the aqueous conversion of [Zn(C4H4O4)(H2O)5] (octahedral, singlet, ligand bound by 1 carboxyl O) to [Zn(C4H4O4)(H2O)4] (octahedral, singlet, ligand bound by 2 carboxyl O) (balanced by liquid water; ligand, in any protonation state: succinate) was studied in PBE0-D3(BJ)/SMD//B3LYP-D4 with no outer waters (remark: not checked against measurements), where its ΔG° at 25 °C equals 1.1 kJ/mol.
the aqueous conversion of [VO2(H3PO4)(H2O)3]⁺ (distorted octahedral, singlet, ligand bound by 1 phosphoryl O, protonated at phosphoryl O ×3) to [VO(H2PO4)(OH)(H2O)3]⁺ (octahedral, singlet, ligand bound by 1 phosphoryl O, protonated at phosphoryl O ×2) (balanced by liquid water; ligand, in any protonation state: phosphate) was studied in r²SCAN-D4/SMD//B3LYP-D4 with no outer waters (remark: not checked against measurements), where its ΔG° at 25 °C equals -0.2 kJ/mol.